Simulation summary

Task: estimate the r2SCAN result for N migration by the interstitial mechanism in RhSi (Pnma) (at the highest saddle for diffusion in three dimensions, N next to 2 Si and 2 Rh).
Answer: shortest nitrogen-silicon distance 1.77 Å, shortest nitrogen-rhodium distance 2.00 Å, distance from N to the nearest ideal Rh lattice site 1.59 Å and jump length of N 2.82 Å